First-principles data

rVV10 predicts that C5H9F4Hg2NO2 (P1) (remark: doubtful: two programs disagree under rVV10) has a hole mass (harmonic mean over directions) of 7.833 m_e.
TASK gives C2H3P5O2 (P212121) a hole mass (harmonic mean over directions) of 2.224 m_e.